First-principles data

| crystal | symmetry | theory | result | lab value |
|---|---|---|---|---|
| GaSiAsSe | P-6m2 | HSE06+D3 | magnetic moment 0.00 μB per atom | - |
| CaMg$_4$Bi$_2$Te$_2$ | #164 | HSE | computed band gap 1.66 eV | - |
| CoRuOsAu$_2$Al$_4$ | #63 | r²SCAN | formation energy -0.51 eV per atom | - |
| CaTiTeO$_6$ | #14 | r²SCAN | bulk modulus 116 GPa | - |
| ordered Na$_{0.5}$Li$_{0.5}$ScTe$_2$ | #156 | r²SCAN+rVV10 | density 4.83 g/cm³; cohesive energy 4.05 eV/atom | - |
| B2 TlCl | - | r²SCAN+rVV10 | shear modulus 13 GPa; Young's modulus 35 GPa | shear modulus 9.3 GPa, Young's modulus 25 GPa |
| Er3NiRhSi4 | P-6 | r²SCAN+rVV10 | density 7.90 g/cm³; energy above competing phases 59 meV/atom; states at Fermi level 0.50 per eV per atom | - |
| normal spinel Mg$_2$SnO$_4$ | - | HSE | computed least direct gap 3.77 eV; computed band gap with spin-orbit coupling 3.76 eV | - |